{"compound": "Mn-Ag-Zn compound MnAgZn", "space_group": "P4/nmm", "system": "(1 1 0)-oriented surface, 7.9 Å film", "method": "DFT (LDA)", "remark": "doubtful: it includes the strain energy of another functional's geometry", "surface energy γ [J/m^2]": 1.88}
{"compound": "NbVC (niobium vanadium carbide)", "space_group": "C2/m", "system": "neutral missing C atom (Va_C) (next to 4 Nb and 2 V), 36-atom cell, from the pure elements", "method": "DFT (PBEsol)", "formation energy E_f [eV]": 2.51}
{"compound": "HfTi2VO8", "space_group": "Cm", "system": "S substituting for O (site 2 of 8), 1 in 32", "method": "r2SCANh", "remark": "doubtful", "calculated max. energy gap near EF [eV]": 2.086}
{"compound": "SrSnGe (strontium tin germanide)", "space_group": "P3m1", "method": "DFT (r2SCAN)", "lattice constant a [Å]": 4.345, "unit-cell edge length c [Å]": 5.399}